HSE06 on r2SCAN geometries run on InGaZnO4 with an amorphous structure, Zn atom (neighbours O at 1.88, 1.92, 1.98 and 2.18 Å; nearest metal In at 3.00 Å; 1.92 Å from the defect) at an O vacancy (charge +1; the missing O was bonded to 1 In and 3 Zn; nearest metals Zn at 1.9 Å, Zn at 2.0 Å, In at 2.2 Å, Zn at 2.4 Å and Ga at 3.4 Å) (remark: a learned potential made the glass; it may ionize in a larger cell; this form is never the stable one in HSE06) finished: atomic s spin population ρ_s in the PAW sphere = 0.008 electrons, atomic p spin population (PAW sphere) = 0.006 electrons, on-site d spin population (PAW sphere) = 0.003 electrons